Computed values

We ran HSE06 on Ti2ZnN MAX phase and found that its average DOS within approximately ±0.4 eV of the Fermi level is 0.352 states/eV per atom.
When yttrium substituting for zirconium in tetragonal Zr4PtGa (#97) (site fraction 1/16) is calculated with rev-vdW-DF2, the average DOS within approximately ±0.4 eV of the Fermi level is 1.117 states/eV per atom.
When titanium substituting for vanadium (site 3 of 4) in trigonal V2Nb2C3Si (#156) (doped with 25% titanium) is calculated with r2SCAN, the average DOS within approximately ±0.4 eV of the Fermi level is 0.460 states/eV per atom.
We ran r2SCAN-L on a neutral Al-on-Pt antisite in Y4PtAl3 (Pmm2) (32-atom cell) and found that its average DOS within approximately ±0.4 eV of the Fermi level is 0.844 states/eV per atom.
We ran GAM on monoclinic Ba2Pd6SnSb (#12) and found that its average DOS within approximately ±0.4 eV of the Fermi level is 0.454 states/eV per atom.
When a neutral germanium-site vacancy in tetragonal BaZn2AlGe (#107) (supercell size: 25 atoms) is calculated with rev-vdW-DF2, the average DOS within approximately ±0.4 eV of the Fermi level is 0.373 states/eV per atom.
We ran PBEsol on sodium substituting for silicon in MnP-type PtSi (site fraction 1/16) and found that its average DOS within approximately ±0.4 eV of the Fermi level is 0.226 states/eV per atom.
We ran r2SCAN+rVV10 on antimony substituting for chromium in tetragonal CrGaAl2 (#139) (site fraction 1/8) and found that its average DOS within approximately ±0.4 eV of the Fermi level is 0.314 states/eV per atom, its near-EF spin polarization is -0.14 %, its total spin moment ms of the cell is 2.909 μB and its largest atomic spin magnetic moment is 3.097 μB.
When Ge2Se3 (R-3m) is calculated with HSE06, the average DOS within approximately ±0.4 eV of the Fermi level is 0.366 states/eV per atom.
We ran PBEsol on tetragonal TiRh4Al5 (#123) and found that its average DOS within approximately ±0.4 eV of the Fermi level is 0.378 states/eV per atom.
We ran mBEEF on tetragonal Ti2TaNi (#123) and found that its average DOS within approximately ±0.4 eV of the Fermi level is 0.942 states/eV per atom.
When a neutral bromine-site vacancy (site 1 of 2) in tetragonal Rb2WClBr5 (#107) (supercell size: 36 atoms) is calculated with PBEsol (remark: doubtful: a missing or small moment may come from starting with too little spin, or none), the average DOS within approximately ±0.4 eV of the Fermi level is 0.820 states/eV per atom.
We ran r2SCAN on gold substituting for silver (next to 2 Ag, 4 Cu, 2 In and 3 Sn) in monoclinic Ag3Cu2InSn2 (#6) (site fraction 1/12) and found that its average DOS within approximately ±0.4 eV of the Fermi level is 0.309 states/eV per atom.
When Li substituting for Zn (next to 1 Ge and 4 Zn) in Sr2Zn5Ge3 (Cmm2) (1 in 15) is calculated with HSE06, the average DOS within approximately ±0.4 eV of the Fermi level is 0.216 states/eV per atom.
When LaCoNiGa5 (Imm2) is calculated with HSE06, the average DOS within approximately ±0.4 eV of the Fermi level is 0.302 states/eV per atom.
We ran r2SCAN on a neutral Al vacancy (site 4 of 5) in Sr2GaAl7 (P-4m2) (40-atom cell) and found that its average DOS within approximately ±0.4 eV of the Fermi level is 0.273 states/eV per atom.
When a neutral W-on-Mo antisite in W4Mo (I4/m) (25-atom cell) is calculated with PBEsol, the average DOS within approximately ±0.4 eV of the Fermi level is 0.528 states/eV per atom.
When a neutral Co-on-Zn antisite in CoZnSnO4 (Imma) (28-atom cell) is calculated with r2SCAN, the average DOS within approximately ±0.4 eV of the Fermi level is 0.082 states/eV per atom, the near-EF spin polarization is -94.21 %, the total spin moment ms of the cell is 15 μB and the largest atomic spin magnetic moment is 2.629 μB.
When phosphorus substituting for antimony in monoclinic Au7AgIn2Sb2 (#12) (site fraction 1/4) is calculated with GAM, the average DOS within approximately ±0.4 eV of the Fermi level is 0.407 states/eV per atom.
When neutral interstitial boron in cubic V4AlSe8 (#216) (supercell size: 26 atoms) is calculated with r2SCAN (remark: doubtful: the cells may be in different spin or electronic states, so their differences needn't come from the stated change), the average DOS within approximately ±0.4 eV of the Fermi level is 0.264 states/eV per atom, the near-EF spin polarization is 35.14 % and the total spin moment ms of the cell is 5 μB.
When Zr5Ga2C3 (C2/m) is calculated with r2SCAN+D3(BJ)-ATM, the average DOS within approximately ±0.4 eV of the Fermi level is 0.295 states/eV per atom.
When a neutral Sc-on-Al antisite (6-fold site) in Sc3CoAl5 (Amm2) (36-atom cell) is calculated with r2SCAN, the average DOS within approximately ±0.4 eV of the Fermi level is 0.507 states/eV per atom.
We ran HSEsol on tetragonal LaPd2Al2 (#129) and found that its average DOS within approximately ±0.4 eV of the Fermi level is 0.578 states/eV per atom.
When vanadium substituting for hafnium (10-fold site) in tetragonal Hf3Te2 (#139) (site fraction 1/15) is calculated with r2SCAN, the average DOS within approximately ±0.4 eV of the Fermi level is 0.502 states/eV per atom.